Simulation summary

| Formula | Space group | Method | Result |
|---|---|---|---|
| CaHg2In | Fm-3m | r2SCAN+rVV10 | V/N 24 A^3/atom |
| Li2HgSiO4 | Pnma | r²SCAN | G-modulus 40 GPa; elastic modulus (E) 105 GPa |
| calcium iridate (CaIrO3) | R-3 | r²SCAN | G-modulus 45 GPa; elastic modulus (E) 124 GPa |
| ScSiTe | P-3m1 | r²SCAN | G-modulus 15 GPa; elastic modulus (E) 40 GPa |